At the r2SCAN level, a ruthenium substitutional on iron (site 1 of 3) in orthorhombic Ga3Fe5 [Cmmm] (x_Ru = 20%) shows a length of lattice vector a of 7.517 Å, a c-axis length of 3.672 Å, a mean dopant–neighbour distance over the 12 closest atoms of 2.634 Å and a lattice volume change on a per-atom basis of 3.094 %.
According to r2SCAN, a chlorine substitutional on tellurium in tetragonal ordered YTe0.5Se0.5 [P4mm] (substituted fraction x = 1/8) has a length of lattice vector a of 4.124 Å, a c-axis length of 6.260 Å, a mean dopant–neighbour distance over the 6 closest atoms of 3.028 Å and a lattice volume change on a per-atom basis of -0.871 %.
According to r2SCAN, tetragonal Co4ScMgB4 [P4/mmm] has a length of lattice vector a of 3.457 Å and a c-axis length of 8.257 Å.
At the r2SCAN level, a boron substitutional on carbon in hexagonal magnesium cyanamide [P6_3/mmc] (x_B = 5.56%) shows a length of lattice vector a of 3.259 Å, a c-axis length of 9.455 Å, a mean dopant–neighbour distance over the 2 closest atoms of 1.324 Å and a lattice volume change on a per-atom basis of 0.154 %.
At the r2SCAN level, As substituting for Ge (next to 4 Sn) in Sn5Ge7 [P3] (1 in 21) shows a length of lattice vector a of 7.396 Å, a c-axis length of 7.056 Å, a mean dopant–neighbour distance over the 4 closest atoms of 2.666 Å and a lattice volume change on a per-atom basis of 0.337 %.
At the PBEsol level, an erbium substitutional on vanadium (12-fold site) in tetragonal V3B2 [P4/mbm] (substituted fraction x = 1/18) shows a length of lattice vector a of 5.744 Å, a c-axis length of 3.004 Å, a mean dopant–neighbour distance over the 12 closest atoms of 2.570 Å and a lattice volume change on a per-atom basis of 3.077 %.
At the PBEsol level, monoclinic NiCoW2 [C2/m] shows a length of lattice vector a of 8.690 Å, a length of lattice vector b of 2.769 Å, a c-axis length of 4.493 Å, a density of 15.24 g/cm^3, an average nearest-neighbor distance ⟨d_NN⟩ of 2.617 Å and a conventional unit cell angle β of 102.0 °.
According to r2SCAN, hexagonal Y2MgN [P6_3/mmc] has a length of lattice vector a of 3.492 Å and a c-axis length of 16.79 Å.